crystal  symmetry  functional  remark  mixing energy relative to Hg₃Bi₂S₂Cl₈ and Hg₃Sb₂S₂Cl₈ in the C2/m structure [meV atom⁻¹]
BiHg₃SbS₂Cl₈  No. 8  SCAN  doubtful: it includes the strain energy of another functional's geometry  0.266